First-principles data

1. substrate-free HfO2 film 4 cation layers thick, cut parallel to the (001) plane of the tetragonal P42/nmc crystal, Miller indices based on a 3.6 × 3.6 × 5.2 Å unit cell, relaxed in-plane lattice constants, areas taken before relaxation, unpassivated: r2SCAN+rVV10 (remark: not checked against measurements; the film left that phase as it relaxed, and what it became depends on the search) mean bond length of O bound to 2 cations (at the surface) 1.97 Å, mean Bader charge of O bound to 2 cations (at the surface) -1.23 e, mean bond length of O bound to 4 cations (at the surface) 2.20 Å, mean Bader charge of O bound to 4 cations (at the surface) -1.36 e
2. Pca2_1 Hf0.5Zr0.5O2 (101) slab in vacuum (8 cation layers), polar axis c, Hf and Zr in alternate planes, at -3% biaxial strain, bare, faces named by its polarization as cut: r2SCAN+rVV10 (remark: not checked against measurements; the film left that phase as it relaxed, and what it became depends on the search) mean bond length of O bound to 2 cations (at the polarization's positive face) 2.04 Å, mean Bader charge of O bound to 2 cations (at the polarization's positive face) -1.25 e, mean bond length of O bound to 3 cations (at the polarization's positive face) 2.14 Å, mean Bader charge of O bound to 3 cations (at the polarization's positive face) -1.30 e
3. Pca2_1 ZrO2 (111) slab in vacuum (10 cation layers), without surface passivation, polar axis along [001]: r2SCAN+rVV10 (remark: not checked against measurements) mean bond length of O bound to 2 cations (at the polarization's negative face) 2.00 Å, mean Bader charge of O bound to 2 cations (at the polarization's negative face) -1.25 e, mean bond length of O bound to 3 cations (at the polarization's negative face) 2.15 Å, mean Bader charge of O bound to 3 cations (at the polarization's negative face) -1.34 e, mean bond length of O bound to 4 cations (at the polarization's negative face) 2.21 Å, mean Bader charge of O bound to 4 cations (at the polarization's negative face) -1.34 e
4. a free-standing (100) film of 6 cation layers cut from rutile (P42/mnm) TiO2, bare: r2SCAN+rVV10 (remark: not checked against measurements) mean bond length of O bound to 2 cations (at the surface) 1.84 Å, mean Bader charge of O bound to 2 cations (at the surface) -1.06 e, mean bond length of O bound to 3 cations (at the surface) 1.99 Å, mean Bader charge of O bound to 3 cations (at the surface) -1.20 e